{"formula": "ZrRuIr2", "sg": "P4/mmm, #123", "xc": "PBEsol", "average DOS within approximately ±0.2 eV of the Fermi level [states/eV per atom]": 1.030, "mean magnitude of the group velocity on the Fermi surface [10⁵ m/s]": 4.363, "isotropic shear modulus μ (Hill approximation) [GPa]": 140.5, "E_Hill [GPa]": 361.8, "C11 [GPa]": 392.8, "C12 [GPa]": 228.0}
{"formula": "BaYAs", "sg": "I4/mmm, #139", "xc": "PBEsol", "average DOS within approximately ±0.2 eV of the Fermi level [states/eV per atom]": 1.093}